{"formula": "polar orthorhombic HfO2 (space group Pca2_1) with 12.5% of the cations replaced by Ga and 12.5% by Ta", "case": "fully relaxed (zero stress), one Hf24Ga4Ta4O64 SQS realization, single ferroelectric domain, Voigt axes 1 ∥ long lattice vector and 3 ∥ P counted from fluorite", "xc": "DFT-LDA", "remark": "not checked against measurements", "elastic stiffness constant C11 [GPa]": 332, "elastic stiffness constant C22 [GPa]": 381, "elastic stiffness constant C33 [GPa]": 393, "elastic stiffness constant C23 [GPa]": 134, "elastic stiffness constant C13 [GPa]": 99, "elastic stiffness constant C12 [GPa]": 124}
{"formula": "w-BeO:Mg with Mg at 16.7% of cation sites", "case": "fully relaxed, single Be40Mg8O48 SQS, single domain", "xc": "hybrid DFT (HSE06)", "remark": "not checked against measurements", "elastic stiffness constant C11 [GPa]": 370, "elastic stiffness constant C12 [GPa]": 131, "elastic stiffness constant C13 [GPa]": 113, "elastic stiffness constant C33 [GPa]": 361, "elastic stiffness constant C44 [GPa]": 119}
{"formula": "w-Al0.75Sc0.25N:Ga with Ga at 16.7% of cation sites", "case": "single-domain (0001) epitaxial film, -3% biaxial strain, alloy modeled by one Al28Sc12Ga8N48 SQS", "xc": "DFT (PBEsol)", "remark": "not checked against measurements", "elastic stiffness constant C11 [GPa]": 336, "elastic stiffness constant C12 [GPa]": 168, "elastic stiffness constant C13 [GPa]": 132, "elastic stiffness constant C33 [GPa]": 317, "elastic stiffness constant C44 [GPa]": 73}
{"formula": "ZrO2 (polar orthorhombic, Pca2_1) co-doped with Al on 3.12% and Y on 3.12% of cation sites, with charge-compensating vacancies on 1.56% of the O sublattice", "case": "fully relaxed (zero stress), one Zr30AlYO63 SQS realization, single ferroelectric domain, Voigt axes 1 ∥ long lattice vector and 3 ∥ P counted from fluorite", "xc": "hybrid DFT (HSE06)", "remark": "not checked against measurements", "elastic stiffness constant C11 [GPa]": 304, "elastic stiffness constant C22 [GPa]": 388, "elastic stiffness constant C33 [GPa]": 388, "elastic stiffness constant C23 [GPa]": 129, "elastic stiffness constant C13 [GPa]": 89, "elastic stiffness constant C12 [GPa]": 120}
{"formula": "HfO2 (polar orthorhombic, Pca2_1) co-doped with Y on 6.25% and Gd on 6.25% of cation sites, with charge-compensating vacancies on 3.12% of the O sublattice", "case": "fully relaxed (zero stress), one Hf28Y2Gd2O62 SQS realization, single ferroelectric domain, Voigt axes 1 ∥ long lattice vector and 3 ∥ P counted from fluorite", "xc": "DFT (r2SCAN)", "remark": "not checked against measurements", "elastic stiffness constant C11 [GPa]": 338, "elastic stiffness constant C22 [GPa]": 378, "elastic stiffness constant C33 [GPa]": 384, "elastic stiffness constant C23 [GPa]": 131, "elastic stiffness constant C13 [GPa]": 110, "elastic stiffness constant C12 [GPa]": 141}
{"formula": "Y- and F-doped o-HfO2 (Pca2₁), Y on 12.5% of cation sites and F on 6.25% of anion sites", "case": "fully relaxed (zero stress), one Hf28Y4O60F4 SQS realization, single ferroelectric domain, Voigt axes 1 ∥ long lattice vector and 3 ∥ P counted from fluorite", "xc": "DFT (r2SCAN)", "remark": "not checked against measurements", "elastic stiffness constant C11 [GPa]": 374, "elastic stiffness constant C22 [GPa]": 386, "elastic stiffness constant C33 [GPa]": 384, "elastic stiffness constant C23 [GPa]": 131, "elastic stiffness constant C13 [GPa]": 115, "elastic stiffness constant C12 [GPa]": 145}
{"formula": "hexagonal wurtzite GaN with a cation-site Zn fraction of 8.33% and an anion-site O fraction of 8.33%", "case": "fully relaxed, single Ga44Zn4N44O4 SQS, single domain", "xc": "r²SCAN+rVV10", "remark": "not checked against measurements", "elastic stiffness constant C11 [GPa]": 345, "elastic stiffness constant C12 [GPa]": 135, "elastic stiffness constant C13 [GPa]": 100, "elastic stiffness constant C33 [GPa]": 383, "elastic stiffness constant C44 [GPa]": 90}
{"formula": "polar orthorhombic HfO2 (space group Pca2_1) with 3.12% of the cations replaced by Sc and 3.12% by Nb", "case": "fully relaxed (zero stress), one Hf30ScNbO64 SQS realization, single ferroelectric domain, Voigt axes 1 ∥ long lattice vector and 3 ∥ P counted from fluorite", "xc": "DFT (PBEsol)", "remark": "not checked against measurements", "elastic stiffness constant C11 [GPa]": 386, "elastic stiffness constant C22 [GPa]": 396, "elastic stiffness constant C33 [GPa]": 387, "elastic stiffness constant C23 [GPa]": 130, "elastic stiffness constant C13 [GPa]": 116, "elastic stiffness constant C12 [GPa]": 150}
{"formula": "polar orthorhombic Pca2_1 phase of HfO2 with 12.5% of its cations replaced by La clustered on neighbouring sites and 3.12% of its O sites vacant for charge compensation", "case": "no applied stress, Hf28La4O62 model cell, single-domain crystal, axis convention: 1 the longest axis, 3 parallel to P on the fluorite-referenced branch", "xc": "hybrid DFT (HSE06)", "remark": "not checked against measurements; the polar phase is strongly distorted", "elastic stiffness constant C11 [GPa]": 311, "elastic stiffness constant C22 [GPa]": 384, "elastic stiffness constant C33 [GPa]": 384, "elastic stiffness constant C23 [GPa]": 139, "elastic stiffness constant C13 [GPa]": 108, "elastic stiffness constant C12 [GPa]": 129}
{"formula": "w-AlN:Sc with Sc at 27.1% of cation sites", "case": "single-domain (0001) epitaxial film, 0% biaxial strain, alloy modeled by one Al35Sc13N48 SQS", "xc": "DFT (r2SCAN)", "remark": "not checked against measurements", "elastic stiffness constant C11 [GPa]": 326, "elastic stiffness constant C12 [GPa]": 145, "elastic stiffness constant C13 [GPa]": 129, "elastic stiffness constant C33 [GPa]": 244, "elastic stiffness constant C44 [GPa]": 104}
{"formula": "polar orthorhombic (Pca21) HfO2 with Y on 6.25% of the cation sites and compensating vacancies on 1.56% of the O sites", "case": "(001) film at 0% biaxial strain, one quasi-random Hf30Y2O63 cell, single domain, axis 1 the long one and 3 along the polarization as counted from fluorite", "xc": "DFT-LDA", "remark": "not checked against measurements", "elastic stiffness constant C11 [GPa]": 407, "elastic stiffness constant C22 [GPa]": 400, "elastic stiffness constant C33 [GPa]": 391, "elastic stiffness constant C23 [GPa]": 137, "elastic stiffness constant C13 [GPa]": 134, "elastic stiffness constant C12 [GPa]": 167}
{"formula": "wurtzite AlN with Mg on 4.17% of the cation sites and Ti on 4.17% of the cation sites", "case": "stress-free, one quasi-random Al44Mg2Ti2N48 cell, single domain", "xc": "hybrid DFT (HSE06)", "remark": "not checked against measurements", "elastic stiffness constant C11 [GPa]": 387, "elastic stiffness constant C12 [GPa]": 141, "elastic stiffness constant C13 [GPa]": 114, "elastic stiffness constant C33 [GPa]": 348, "elastic stiffness constant C44 [GPa]": 118}